θ-Al2O3 in C2/m, N on O's site next to a vacancy of Al, charge 0, spin 1, on the Al site with 4 O at a mean 1.77 Å and the O site with 3 Al at a mean 1.83 Å, about Cs symmetry by PBEsol on HSE06 geometries → total spin-up minus spin-down population of the Al atoms 0.08 electrons, total spin-up minus spin-down population of the N atoms 1.30 electrons, total spin-up minus spin-down population of the O atoms 0.62 electrons